Calculated properties

According to harmonic transition-state theory on optB88-vdW//rev-vdW-DF2, the reaction Ir(C2H4)2(Cp)* → Ir(cyclo[CCHCHCHCH])(C2H4)2* + H* on Ir(211) precovered with 7.7 O per nm² (1.82 nm² cell) (remark: the same calculation in rev-vdW-DF2 missed its lab check on clean surfaces' barriers; may be too fast, as any rise to the separated fragments isn't counted) has a log10 of the forward rate constant in s⁻¹ at 200 °C of 4.1, a log10 of the forward rate constant in s⁻¹ at 300 °C of 5.6 and a log10 of the forward rate constant in s⁻¹ at 400 °C of 6.6.

According to harmonic transition-state theory on rev-vdW-DF2, the reaction Rh(EtCp)(cod)* → Rh(cyclo[C(CHCH3)CHCHCHCH])(cod)* + H* on Rh(111) precovered with 7.6 O per nm² (1.57 nm² cell, cod: 1,5-cyclooctadiene) (remark: this method missed its lab check on clean surfaces' barriers; includes a transfer of charge that depends on the cell, and is probably overstated; the layer has a lower arrangement that the search missed; the layer rearranges into a higher form than its reference, and a lower one may exist; the search may have missed a lower arrangement of the layer; may be too fast, as any rise to the separated fragments isn't counted) has a log10 of the forward rate constant in s⁻¹ at 200 °C of 5.4, a log10 of the forward rate constant in s⁻¹ at 300 °C of 6.6 and a log10 of the forward rate constant in s⁻¹ at 400 °C of 7.4.

According to harmonic transition-state theory on optB88-vdW//rev-vdW-DF2, the reaction Hf(CH3O)(MeCp)2(NH2)* → Hf(MeCp)2(NH2)* + CH3O* on Hf/N-terminated HfN(100) (remark: the same calculation in rev-vdW-DF2 missed its lab check on barriers) has a log10 of the forward rate constant in s⁻¹ at 200 °C of -0.8, a log10 of the forward rate constant in s⁻¹ at 300 °C of 1.6, a log10 of the forward rate constant in s⁻¹ at 400 °C of 3.2 and a log10 of the reverse rate coefficient in s⁻¹ per surface site at 300 °C, for unit coverages of the reacting species of 4.2.

At the harmonic transition-state theory on rev-vdW-DF2 level, the reaction Al(CH3)3I* + Cu* → Al(CH3)2I* + Cu(CH3)* on Cu(111) (remark: this method missed its lab check on barriers; an adsorbate has partly split; the path may rise further; only an estimate, as no saddle converged) shows a log₁₀(k1/s⁻¹), forward step, per site with θ = 1 for each adsorbed reactant, T = 200 °C of 6.4, a log₁₀(k1/s⁻¹), forward step, per site with θ = 1 for each adsorbed reactant, T = 300 °C of 7.2 and a log₁₀(k1/s⁻¹), forward step, per site with θ = 1 for each adsorbed reactant, T = 400 °C of 7.7.

According to harmonic transition-state theory on optB88-vdW//rev-vdW-DF2, the reaction Ru(Me-amd)2(CO)2* → Ru(CH3NC(CH3)NCH2)(Me-amd)(CO)2* + H* on Ru(0001) precovered with 5.0 H per nm² (1.59 nm² cell, Me-amd: N,N'-dimethylacetamidinate) (remark: the same calculation in rev-vdW-DF2 missed its lab check on clean surfaces' barriers; the search may have missed a lower arrangement of the layer; may be too fast, as any rise to the separated fragments isn't counted) has a log10 of the forward rate constant in s⁻¹ at 200 °C of 8.9, a log10 of the forward rate constant in s⁻¹ at 300 °C of 9.6 and a log10 of the forward rate constant in s⁻¹ at 400 °C of 10.2.

At the harmonic transition-state theory on r²SCAN+rVV10//rev-vdW-DF2 level, the reaction CO2* → CO* + O* on Si-terminated ZrSi2(021) (axes c < a < b) (remark: the same calculation in rev-vdW-DF2 missed its lab check on barriers) shows a log10 of the forward rate constant in s⁻¹ at 200 °C of 9.9, a log10 of the forward rate constant in s⁻¹ at 300 °C of 10.5, a log10 of the forward rate constant in s⁻¹ at 400 °C of 10.9, a log10 of the reverse rate coefficient in s⁻¹ per surface site at 300 °C, for unit coverages of the reacting species of -0.2 and a log10 γ at 300 °C, γ = reaction probability per gas-surface collision of -0.1.

At the harmonic transition-state theory on r²SCAN+rVV10//rev-vdW-DF2 level, the reaction AlBr2Cl* → AlBrCl* + Br* on Al-terminated D023-ZrAl3(110) (remark: the same calculation in rev-vdW-DF2 missed its lab check on barriers) shows a log10 of the forward rate constant in s⁻¹ at 200 °C of 12.0, a log10 of the forward rate constant in s⁻¹ at 300 °C of 12.1, a log10 of the forward rate constant in s⁻¹ at 400 °C of 12.2, a log10 of the reverse rate coefficient in s⁻¹ per surface site at 300 °C, for unit coverages of the reacting species of 10.9 and a log10 γ at 300 °C, γ = reaction probability per gas-surface collision of 0.0.

According to harmonic transition-state theory on rev-vdW-DF2, the reaction Al(CH3CH(CH2)CH3)3* → Al(CH3CH(CH2)CH3)2* + CH3CH(CH2)CH3* on Al-terminated θ-CuAl2(001) precovered with 2.7 (Cp) per nm² (1.83 nm² cell) (remark: this method missed its lab check on clean surfaces' barriers; the barrier may be too high, as the path starts above the reactants' lowest state; a lower path, on which other bonds change too, may exist; may be too fast, as any rise to the separated fragments isn't counted) has a log10 of the forward rate constant in s⁻¹ at 200 °C of -4.8, a log10 of the forward rate constant in s⁻¹ at 300 °C of -1.8, a log10 of the forward rate constant in s⁻¹ at 400 °C of 0.3 and a log₁₀ of the reaction probability per gas-surface collision at 300 °C, without blocking by the layer of -11.1.

According to harmonic transition-state theory on rev-vdW-DF2, the reaction MoOCl3* → MoCl3* + O* on Mo(110) precovered with 10.7 H per nm² (1.12 nm² cell) (remark: this method missed its lab check on clean surfaces' barriers; it may split as it lands; may be too fast, as any rise to the separated fragments isn't counted) has a log10 of the forward rate constant in s⁻¹ at 200 °C of 8.7, a log10 of the forward rate constant in s⁻¹ at 300 °C of 9.4 and a log10 of the forward rate constant in s⁻¹ at 400 °C of 9.9.

At the harmonic transition-state theory on RPBE//rev-vdW-DF2 level, SiHCl3(ads) → SiCl3(ads) + H(ads) over Si-precovered (14.4 per nm²) Ru/Si-terminated RuSi(110) of the CsCl type (0.97 nm² cell) (remark: the reactant is unbound in this method, so this means little) shows a log10 of the forward rate constant in s⁻¹ at 200 °C of 1.9, a log10 of the forward rate constant in s⁻¹ at 300 °C of 3.7 and a log10 of the forward rate constant in s⁻¹ at 400 °C of 4.9.

At the harmonic transition-state theory on RPBE//rev-vdW-DF2 level, AlClI2* → AlClI* + I* on η2-CuAl(001) (Al/Cu-terminated, axis convention b < c < a) shows a log10 of the forward rate constant in s⁻¹ at 200 °C of 9.2, a log10 of the forward rate constant in s⁻¹ at 300 °C of 9.8, a log10 of the forward rate constant in s⁻¹ at 400 °C of 10.3, a log10 of the reverse rate coefficient in s⁻¹ per surface site at 300 °C, for unit coverages of the reacting species of 10.6 and a log10 γ at 300 °C, γ = reaction probability per gas-surface collision of 0.0.

According to harmonic transition-state theory on rev-vdW-DF2, SiH3Cl* → SiH2Cl* + H* on tetragonal MoSi2(112), Si-terminated, 1.8 C6H6 nm⁻² precoverage (1.65 nm² cell) (remark: this method missed its lab check on clean surfaces' barriers; DFT didn't follow the whole path) has a log10 of the forward rate constant in s⁻¹ at 200 °C of 8.6, a log10 of the forward rate constant in s⁻¹ at 300 °C of 9.1, a log10 of the forward rate constant in s⁻¹ at 400 °C of 9.5 and a log₁₀ of the reaction probability per gas-surface collision at 300 °C, without blocking by the layer of -2.2.

At the harmonic transition-state theory on r²SCAN+rVV10//rev-vdW-DF2 level, the reaction IrCl* → Ir* + Cl* on Al/Ir-terminated IrAl(110) precovered with 6.8 Al(CH3) per nm² (1.02 nm² cell) (remark: the same calculation in rev-vdW-DF2 missed its lab check on clean surfaces' barriers; only an estimate, as no saddle converged) shows a log10 of the forward rate constant in s⁻¹ at 200 °C of -10.9, a log10 of the forward rate constant in s⁻¹ at 300 °C of -6.7 and a log10 of the forward rate constant in s⁻¹ at 400 °C of -3.8.

At the harmonic transition-state theory on rev-vdW-DF2 level, Al(CH3)2Cl* dissociation to Al(CH3)2* and Cl* on the Al/Sc-terminated Al3Sc(111) surface at a preadsorbed Br coverage of 7.7 nm⁻² (1.16 nm² cell) (remark: this method missed its lab check on clean surfaces' barriers; the saddle has no imaginary mode on a rigid slab; the saddle is mainly another motion than the bond's breaking; may be too fast, as any rise to the separated fragments isn't counted) shows a log10 of the forward rate constant in s⁻¹ at 200 °C of -0.2, a log10 of the forward rate constant in s⁻¹ at 300 °C of 1.7 and a log10 of the forward rate constant in s⁻¹ at 400 °C of 3.0.

At the harmonic transition-state theory on rev-vdW-DF2 level, the elementary step *SiF2N(CH3)2 → *SiFN(CH3)2 + *F on the Ni/Si-terminated (010) facet of NiSi in the cell setting with b < a < c (remark: this method missed its lab check on barriers) shows a log10 of the forward rate constant in s⁻¹ at 200 °C of 7.7, a log10 of the forward rate constant in s⁻¹ at 300 °C of 8.6, a log10 of the forward rate constant in s⁻¹ at 400 °C of 9.2 and a log10 of the reverse rate coefficient in s⁻¹ per surface site at 300 °C, for unit coverages of the reacting species of 4.4.

At the harmonic transition-state theory on r²SCAN+rVV10//rev-vdW-DF2 level, the surface step Al(C2H5)3(ads) → Al(C2H5)2(ads) + C2H5(ads) on Al/Rh-terminated RhAl(110) with a preadsorbed PF3 coverage of 3.0 nm⁻² (1.01 nm² cell) (remark: the same calculation in rev-vdW-DF2 missed its lab check on clean surfaces' barriers; a bond is so stretched that an adsorbate may be little more than its pieces; the layer rearranges into a higher form than its reference, and a lower one may exist; an adsorbed state may be short-lived; it may split as it lands; may be too fast, as any rise to the separated fragments isn't counted) shows a log10 of the forward rate constant in s⁻¹ at 200 °C of 10.5, a log10 of the forward rate constant in s⁻¹ at 300 °C of 10.8 and a log10 of the forward rate constant in s⁻¹ at 400 °C of 11.1.